| compound | space group | system | method | result |
|---|---|---|---|---|
| Mg2Cd4S3Se3 | P-3m1, #164 | neutral antisite Cd on the Mg sublattice (Cd_Mg), 36-atom supercell, referenced to the pure elements | GGA-PBE | energy of formation 1.8 eV |
| beta-InSe | - | nanosheet, number of layers: 3 | r2SCAN+rVV10 | ionization energy 5.8 eV |